First-principles data

| Compound | Space group | Theory | B_0 [GPa] |
|---|---|---|---|
| Co13Pt3 | R3m, rhombohedral | DFT-r2SCAN | 222 |
| SbAsTe3 | C2/m | r2SCAN+rVV10 | 26 |